Simulation summary

compound & space group & method & result \\
\hline
LaMnSi & P4/nmm & GGA-PBEsol & surface energy γ of the lowest-energy face in its most stable termination 0.48 J/m²; WF of the most easily formed facet in its most stable termination 2.43 eV \\
YZrBi & I4/mmm & GGA-PBEsol & surface energy γ of the lowest-energy face in its most stable termination 0.64 J/m²; WF of the most easily formed facet in its most stable termination 4.05 eV \\
ThAlGe & I41md & r2SCAN meta-GGA & surface energy γ of the lowest-energy face in its most stable termination 0.90 J/m² \\
Ti2V2C3 & C2/m & r2SCAN meta-GGA & surface energy γ of the lowest-energy face in its most stable termination 2.13 J/m²; WF of the most easily formed facet in its most stable termination 4.14 eV \\